Simulation summary

compound; system; functional; remark; ¹⁷O NMR quadrupolar coupling parameter C_Q [MHz]
a-InGaZnO4 at a low density of 5.24 g/cm³; "O atom (bonded to 2 In and 1 Ga; 3.54 Å from the defect) at an O vacancy holding two H (charge +2; as one H on metal and a hydroxyl; the missing O was bonded to 2 Ga and 2 Zn; nearest metals Ga at 1.8 Å, Ga at 1.9 Å, Zn at 2.6 Å, Zn at 3.4 Å and Zn at 3.6 Å)"; LAK on r²SCAN geometries; "such values missed their lab check; a learned potential made the glass; includes a lasting rearrangement of the glass"; 5.16